Simulation summary

According to ωB97M-V/SMD//B3LYP-D4 with no outer waters, [AsO₂(HO₂)₂(OH)]²⁻(aq) (trigonal bipyramidal, singlet, ligand bound by 2 O, protonated at O ×2; ligand, in any protonation state: peroxide) has a lowest Wiberg bond order from As to the ligand's O of 0.46, a highest Wiberg bond order from As to the ligand's O of 0.48, a Wiberg bond order from As to oxo of 1.00 and a Wiberg bond order from As to hydroxide of 0.66.